Compound, Space group, System, Method, Remark, Result
Rb2Be8AsP5, P2/m, -, PET-MAD-S 1.6 (machine-learned potential), -, formation energy -0.38 eV/atom
(110)-oriented VNbO4 surface, C2/c, t_film = 8.8 Å, PBEsol, -, magnetic moment 0.33 μB/atom
Sr3Cu2Sn7, P2/m, "neutral tin monovacancy (V_{Sn}) (site 3 of 4), 24 atoms per supercell", PBEsol, -, density of states within about 0.4 eV of the Fermi level 0.414 states/eV per atom
YPd4Zn8, C2/m, "neutral Y-on-Pd antisite, 26-atom cell", HSE03, -, density of states within about 0.4 eV of the Fermi level 0.372 states/eV per atom
(0001)-oriented WCuAl surface, P3_112, t_film = 10.6 Å, BLYP, -, density of states within about 0.2 eV of the Fermi level 0.710 states/eV per atom
(010)-oriented Sr2PdAg surface, P2_1/m, t_film = 6.9 Å, HSE06, doubtful: it includes the strain energy of another functional's geometry, surface energy 0.61 J/m2
Au5Sn4, I4/m, -, OFR2, -, density of states within about 0.2 eV of the Fermi level 0.420 states/eV per atom
Ti5Nb5Si6, Amm2, "tantalum atom occupying a niobium lattice site (Ta_{Nb}) (next to 6 Nb, 5 Si and 4 Ti), substituted fraction x = 1/10", HSE06, -, density of states within about 0.4 eV of the Fermi level 0.538 states/eV per atom
Sn2Ge5, P1, "neutral tin monovacancy (V_{Sn}) (site 1 of 4), 28 atoms per supercell", HSE06, -, density of states within about 0.4 eV of the Fermi level 0.195 states/eV per atom
YBi2ScO6, P1, -, OFR2, -, onset of strong absorption (10 per μm) 3.126 eV; reflectance at 589 nm 19.58 %; refractive index at 589 nm 2.587; extinction coefficient at 589 nm 0.000; refractive index at 193 nm 2.127; extinction coefficient at 193 nm 1.869
Li2MgTiO4, I-4m2, "neutral oxygen monovacancy (V_{O}) (6-fold site), vs. pure elements, 40 atoms/cell", r2SCAN, -, formation energy 6.24 eV
La2Au2Al, P4/mbm, "neutral gold monovacancy (V_{Au}), 30 atoms per supercell", vdW-DF3-opt2, -, density of states within about 0.4 eV of the Fermi level 0.773 states/eV per atom
(11-20)-oriented CsZnAs surface, P-6m2, t_film = 8.4 Å, HSE06, -, mean distance to the nearest neighbour 2.743 Å; distance between the film's outermost nuclei 7.689 Å; shortest distance between two atoms 2.303 Å
(11-20)-oriented ordered Ba2Si0.5Ge0.5 surface, R-3m, t_film = 13.9 Å, vdW-DF3-opt1, doubtful: it includes the strain energy of another functional's geometry, surface energy 0.54 J/m2
ordered Cd0.5Hg0.25Zn0.25S, Pm, "phosphorus atom occupying a sulfur lattice site (P_{S}) (next to 3 Cd and 1 Zn), 12.5% P-doped", HSE06, -, calculated widest gap near the Fermi level 1.344 eV; calculated gap between filled and empty levels 0.000 eV
(10-10)-oriented ZrV2 surface, P6_3/mmc, t_film = 4.5 Å, vdW-DF2, -, work function 3.02 eV
(100)-oriented Co2Ni3Cu2 surface, I4mm, t_film = 6.1 Å, SOGGA, -, calculated band gap 0.00 eV
MnFe3Co, Cmmm, "(010) surface, 9.9 Å film", r2SCAN, -, magnetic moment 2.67 μB/atom
(100)-oriented Ti3Ta surface, Imm2, t_film = 4.2 Å, PBEsol, -, density of states within about 0.2 eV of the Fermi level 1.532 states/eV per atom
nickel metaborate, C2/c, -, optB86b-vdW, not the ground state; doubtful, calculated widest gap near the Fermi level 3.192 eV
Zr3Pd5, P4/mmm, "neutral Zr vacancy (14-fold site), 32-atom cell", HSE06, -, density of states within about 0.4 eV of the Fermi level 0.467 states/eV per atom
(100)-oriented Hf3NiGe2 surface, Pnma, t_film = 15.9 Å, vdW-DF3-opt2, doubtful: it includes the strain energy of another functional's geometry, surface energy 2.03 J/m2
ordered Mg0.5Zn0.5Mn2Se3, Amm2, -, PBEsol, -, magnetic moment 1.64 μB/atom
ordered CdSe0.5Te0.5, I-42d, -, PET-MAD-S 1.6 (machine-learned potential), -, volume 32.0 Å³/atom